{"formula": "tetragonal TaVSe₅", "sg": "No. 107", "case": "at 1 GPa", "xc": "PBEsol", "mean density of states in a window of roughly ±0.2 eV centred on EF [states/eV per atom]": 0.652}
{"formula": "Ti2CS2", "sg": "I4/mmm", "xc": "rev-vdW-DF2", "mean density of states in a window of roughly ±0.2 eV centred on EF [states/eV per atom]": 0.317}
{"formula": "SnReS4", "sg": "P3m1", "xc": "LDA", "mean density of states in a window of roughly ±0.2 eV centred on EF [states/eV per atom]": 0.492, "spin polarization ratio near the Fermi energy [%]": 55.03, "largest single-site spin moment (m_max) [μ_B]": 0.665}
{"formula": "vacancy-ordered double perovskite Rb2WCl6", "sg": "Fm-3m", "xc": "LDA", "mean density of states in a window of roughly ±0.2 eV centred on EF [states/eV per atom]": 1.130}